Simulation summary

| crystal | case | theory | remark | core-level Lu 4d binding-energy shift (relative to Lu on Hf's site at charge -1) [eV] |
|---|---|---|---|---|
| baddeleyite-type HfO2 | Ta-Lu pair (Ta_Hf–Lu_Hf), charge 0, atom: Lu with 7 O at 2.14 to 2.31 Å, part of the defect | PBEsol ΔSCF on r2SCAN geometries | such values missed their lab check, which had only other elements | 0.28 |